DFT results

- amorphous InGaZnO4 quenched at 3 K/ps, Ga atom (bonded to 5 O at 1.85 to 2.12 Å), quenched, defect-free, sample ID 5: r²SCAN with semicore states (remark: such values missed their lab check; a learned potential made the glass) quadrupole coupling C_Q of ⁷¹Ga -9.2 MHz